Within DFT-PBEsol, W4Ru (space group I4/m, no. 87) is found to have a bulk modulus K of 319 GPa. Within MACE-MPA-0 (machine-learned potential), Sr2Au4ZnGaIn2 (space group C222, no. 21) is found to have a bulk modulus K of 53 GPa. PbSi4C5 (space group Imm2, no. 44) was studied in PET-OMat-S (machine-learned potential), where its bulk modulus K equals 178 GPa. CoTeI (space group Pmmn, no. 59) was studied in DFT (LDA), where its bulk modulus K equals 36 GPa. In2Ga3P3S3 (space group Pmm2) was studied in DFT-PBEsol, where its bulk modulus K equals 47 GPa. Within HSE03, BeSnPAs (space group I212121, no. 24) is found to have a bulk modulus K of 74 GPa. Within PET-OMat-S (machine-learned potential), Ru4CuAl5 (space group P4/mmm, no. 123) is found to have a bulk modulus K of 173 GPa. Within DFT-PBEsol, CuSc2O (space group R3m, no. 160) is found to have a bulk modulus K of 118 GPa.